Computed values

Q: What does HISS give for a Si dangling bond (backed by three O) with added OH near the interface of SiO2 on Si0.5Ge0.5(001) strained to Si (3.2 Å into the amorphous SiO2 from interface 2) (remark: one site in one model; shallow levels aren't counted; a lower structure may be missing)?
A: The stable charge state q for EF anywhere in the Si₀.₅Ge₀.₅ band gap is 0.00 e.